| crystal | system | functional | remark | result |
|---|---|---|---|---|
| aqueous cleavage of the Si-P bond of Si(OH)3-PH2 (a cluster model of phosphorus-doped silicon) by F⁻ | extra explicit waters: 3, etchant: 1 M, mechanism: associative | LC-ωPBE-D3(BJ)/SMD//B3LYP-D4 | this method missed its lab check | G(product complex) − G(separated reactants) at 25 °C -39.9 kJ mol⁻¹ |
| the transition state of the gas-phase protolysis Pt(CH3)2CpI + HI → Pt(CH3)CpI2 + CH4 | singlet path, step 2 of 2 | ωB97X-D3(BJ) | - | Pt–C distance (bond broken in the reaction) 2.77 angstrom; Mayer bond order for the platinum–carbon bond that undergoes cleavage in the reaction 0.24; H–I distance (bond broken in the reaction) 2.90 angstrom; Mayer bond order for the hydrogen–iodine bond that undergoes cleavage in the reaction 0.04; d(Pt–I) for the bond formed by the reaction 3.67 angstrom; Pt-I MBO (bond formed on reaction) 0.28 |
| AlN | Y_Al–Ga_Al center, charge +1, spin 1/2, about C1 symmetry, nucleus: N with 4 Al at 1.85 to 1.91 Å, 2.79 Å from the atom with the most spin | HSE06 | - | p-projected spin magnetization within the atom's PAW sphere 0.050 electrons |
| CH3C(O)CC(CH3)O adsorbed on Co/Si-terminated CoSi2(110) | - | rev-vdW-DF2 | the surface itself rearranges | net Bader charge of the adsorbate -2.36 e; adsorption-induced work function change at a coverage of one adsorbate per 1.21 nm² -0.29 eV; highest harmonic vibrational frequency of the adsorbate 3076 cm-1 |